DFT results

crystal  space group  system  method  remark  result  observed
Hf3Nb2N5  R-3m  -  SCAN  -  electronic density of states near the Fermi level (within about 0.2 eV) 0.334 states/eV per atom  -
HfSnSeS3  -  sheet, uniaxially strained in-plane by +1.6%, normal to a shortest lattice vector, remaining dimensions unchanged  GGA-PBE  doubtful: the gap is so narrow that the bands may be inverted  electron effective mass m* 0.37 m_e  -
CrMoO6  -  sheet  rSCAN  -  harmonic mean of the directional hole effective masses 1.181 m_e  -
B20 RuSi  -  -  PET-OMAD-S (machine-learned potential)  -  minimum optical phonon frequency ω_min at the Γ point (imaginary modes negative) 138.1 cm⁻¹  -
AgCuBr2  R3m  +2.25% uniaxial strain along [0001], other dimensions held  GFN1-xTB (tight binding)  -  total energy per atom referenced to zero strain 2.820 meV/atom; applied uniaxial stress (σ > 0 for tension) 1.433 GPa  -
Ag2Se  I4/mmm  -  PBE+D3(BJ)  without LO-TO splitting  ω_max(Γ) 88 cm⁻¹  -
tetragonal ScInN2  P4/mmm  +1% strain applied along the [110] axis  GW (G0W0 from PBE)  -  calculated electronic band gap 0.89 eV  -
tetragonal BaMgAsCl  P4/nmm  -  SCAN  doubtful: it includes the strain energy of another functional's geometry  formation energy per atom -1.47 eV per atom  -
SrY2CoO5  Immm  spins alternating (110) planes  r²SCAN  -  largest on-site spin moment 2.340 Bohr magnetons  -
rutile (TiO2)  -  -  revPBE  -  calculated direct band gap 1.858 eV  smallest direct gap = 3.2 eV (rutile)
orthorhombic GeSiCSn  Pmm2  under 3 GPa pressure  PET-OMAD-S (machine-learned potential)  -  atomic volume 17.5 Å³ per atom  -
trigonal In4Al2N5P  P3m1  -  MACE-MPA-0 (machine-learned potential)  -  minimum optical phonon frequency ω_min at the Γ point (imaginary modes negative) 44.30 cm⁻¹  -